When a Ga atom (bonded to 4 O at 1.81 to 1.89 Å) (the higher in coupling of 2 such) in amorphous GaZnO_x (Ga/Zn = 1/1) (no defects, quench #1) is calculated with r²SCAN with semicore states (remark: such values missed their lab check; a learned potential made the glass), the quadrupole coupling C_Q of ⁷¹Ga is 20.5 MHz.

We ran r²SCAN on a Ga atom (neighbours O at 1.87, 1.88, 1.92, 1.94 and 2.22 Å; nearest metal Ga at 2.81 Å; 2.31 Å from the defect) at an O vacancy (charge +2; the missing O was bonded to 3 Ga; nearest metals Ga at 2.2 Å, Ga at 2.3 Å, Ga at 2.7 Å, Ga at 3.3 Å and Ga at 3.8 Å) in amorphous Ga2O3 (remark: such values missed their lab check; a learned potential made the glass) and found that its quadrupole coupling C_Q of ⁷¹Ga is 27.0 MHz and its field-gradient asymmetry η is 0.36.

We ran HSE06 on r²SCAN geometries on a Ga atom (bonded to 4 O; 3.36 Å from the defect) at an O vacancy (charge 0; the missing O was bonded to 2 In and 1 Ga; nearest metals Ga at 1.5 Å, In at 1.8 Å, In at 2.5 Å, Ga at 3.4 Å and Zn at 3.5 Å) in In-Ga-Zn oxide (amorphous, 3:1:2 metal atomic ratio) (remark: such values missed their lab check; a learned potential made the glass) and found that its quadrupole coupling C_Q of ⁷¹Ga is -18.4 MHz.

We ran r²SCAN on a Ga atom (bonded to 4 O; 3.24 Å from the defect) at an O vacancy (charge +2; the missing O was bonded to 2 In and 2 Zn; nearest metals Zn at 2.3 Å, In at 2.4 Å, Zn at 2.5 Å, In at 2.6 Å and Zn at 3.0 Å) in In-Ga-Zn oxide (amorphous, 5:1:6 metal atomic ratio) (remark: such values missed their lab check; a learned potential made the glass) and found that its quadrupole coupling C_Q of ⁷¹Ga is 21.4 MHz and its field-gradient asymmetry η is 0.65.

When a Ga atom (bonded to 4 O; 3.10 Å from the defect) at interstitial H (charge -1; as a hydroxyl; nearest metals Zn at 2.4 Å, In at 2.5 Å, Zn at 2.5 Å, Zn at 2.9 Å and Ga at 3.1 Å) in amorphous InGaZnO4 of low density (4.75 g/cm³) is calculated with LAK on r²SCAN geometries (remark: such values missed their lab check; a learned potential made the glass; metals trap two of the electrons, and in HSE06 such forms are almost never as stable as charge +1), the quadrupole coupling C_Q of ⁷¹Ga is -22.5 MHz.

We ran HSE06 on r²SCAN geometries on a Ga atom (bonded to 4 O; 2.93 Å from the defect) at interstitial H (charge +1; as a hydroxyl; nearest metals Ga at 2.3 Å, Zn at 2.4 Å, Ga at 2.5 Å, Ga at 2.9 Å and In at 3.3 Å) in In-Ga-Zn oxide (amorphous, 2:1:2 metal atomic ratio) (remark: such values missed their lab check; a learned potential made the glass; includes a lasting rearrangement of the glass) and found that its quadrupole coupling C_Q of ⁷¹Ga is 14.5 MHz.

We ran LAK on r²SCAN geometries on a Ga atom (bonded to 5 O; 3.95 Å from the defect) at interstitial H (charge -1; as a hydroxyl; nearest metals Zn at 2.6 Å, Ga at 2.6 Å, Ga at 2.7 Å, In at 3.3 Å and In at 3.3 Å) in In-Ga-Zn oxide (amorphous, 1:3:2 metal atomic ratio) (remark: such values missed their lab check; a learned potential made the glass; metals trap two of the electrons, and in HSE06 such forms are almost never as stable as charge +1) and found that its quadrupole coupling C_Q of ⁷¹Ga is 12.4 MHz.

We ran HSE06 on r²SCAN geometries on a Ga atom (bonded to 5 O at 1.87 to 1.96 Å) in amorphous InGaO_x (In/Ga = 2/1) (no defects, quench #1) (remark: such values missed their lab check; a learned potential made the glass) and found that its quadrupole coupling C_Q of ⁷¹Ga is 12.4 MHz.

We ran r²SCAN with semicore states on a Ga atom (bonded to 4 O at 1.82 to 1.87 Å) (the lower in coupling of 2 such) in In-Ga-Zn oxide (amorphous, 1:2:1 metal atomic ratio) (no defects, quench #4) (remark: such values missed their lab check; a learned potential made the glass) and found that its quadrupole coupling C_Q of ⁷¹Ga is -19.1 MHz.

We ran LAK on r²SCAN geometries on a Ga atom (bonded to 5 O; to 4 O without the defect; 2.57 Å from the defect) at interstitial H (charge -1; as a hydroxyl; nearest metals Zn at 2.4 Å, Ga at 2.6 Å, Ga at 2.7 Å, Zn at 3.0 Å and Ga at 3.0 Å) in In-Ga-Zn oxide (amorphous, 1:1:2 metal atomic ratio) (remark: such values missed their lab check; a learned potential made the glass; metals trap two of the electrons, and in HSE06 such forms are almost never as stable as charge +1) and found that its quadrupole coupling C_Q of ⁷¹Ga is 11.3 MHz.

When a Ga atom (bonded to 5 O at 1.84 to 2.18 Å) in In-Ga-Zn oxide (amorphous, 2:3:1 metal atomic ratio) (no defects, quench #1) is calculated with LAK on r²SCAN geometries (remark: such values missed their lab check; a learned potential made the glass), the quadrupole coupling C_Q of ⁷¹Ga is -17.1 MHz.

We ran r²SCAN on a Ga atom (bonded to 4 O at 1.80 to 1.94 Å) in amorphous InGaO_x (In/Ga = 1/5) (no defects, quench #2) (remark: such values missed their lab check; a learned potential made the glass) and found that its quadrupole coupling C_Q of ⁷¹Ga is -22.7 MHz and its field-gradient asymmetry η is 0.62.

When a Ga atom (bonded to 5 O at 1.82 to 2.29 Å) in amorphous InGaO_x (In/Ga = 1/2) (no defects, quench #1) is calculated with r²SCAN with semicore states (remark: such values missed their lab check; a learned potential made the glass), the quadrupole coupling C_Q of ⁷¹Ga is 15.7 MHz.

When a Ga atom (bonded to 4 O; 2.83 Å from the defect) at interstitial H (charge -1; as H on metal; nearest metals Ga at 1.8 Å, In at 1.8 Å, Zn at 2.5 Å, In at 2.8 Å and Ga at 2.8 Å) in In-Ga-Zn oxide (amorphous, 4:2:3 metal atomic ratio) is calculated with r²SCAN (remark: such values missed their lab check; a learned potential made the glass; usually not the lowest form at this charge), the quadrupole coupling C_Q of ⁷¹Ga is 14.5 MHz and the field-gradient asymmetry η is 0.81.

When a Ga atom (neighbours O at 1.80, 1.86 and 1.89 Å; H at 1.63 Å; nearest metal Ga at 2.83 Å; 1.63 Å from the defect) at an O vacancy holding two H (charge 0; as two H on metals; the missing O was bonded to 1 In and 2 Ga; nearest metals Ga at 1.9 Å, Ga at 2.0 Å, In at 2.2 Å, In at 3.2 Å and Ga at 3.2 Å) in amorphous InGaO_x (In/Ga = 1/1) is calculated with HSE06 on r²SCAN geometries (remark: such values missed their lab check; a learned potential made the glass), the quadrupole coupling C_Q of ⁷¹Ga is -20.5 MHz and the field-gradient asymmetry η is 0.69.

When a Ga atom (bonded to 5 O; 3.16 Å from the defect) at interstitial H (charge +1; as a hydroxyl; nearest metals Ga at 2.4 Å, Ga at 2.4 Å, In at 2.9 Å, In at 3.1 Å and Ga at 3.1 Å) in In-Ga-Zn oxide (amorphous, 2:2:1 metal atomic ratio) is calculated with LAK on r²SCAN geometries (remark: such values missed their lab check; a learned potential made the glass), the quadrupole coupling C_Q of ⁷¹Ga is 8.9 MHz.